DFT results

Task: estimate the transition-state theory on r²SCAN+rVV10 result for a single Mo adatom on the Cu(100) surface alloy with 25 at.% Mg in the outermost layer (remark: not checked against measurements; the adatom is metastable, as it's lower once it enters or rearranges the surface; the added element's arrangement is assumed; the prefactor is assumed, and may be tenfold off).
Answer: exchange rate per path with a surface atom at 25 °C 1.1 s⁻¹, exchange rate per path with a surface atom at 100 °C 340 s⁻¹, exchange rate per path with a surface atom at 250 °C 240000 s⁻¹ and exchange rate per path with a surface atom at 400 °C 9.1e+06 s⁻¹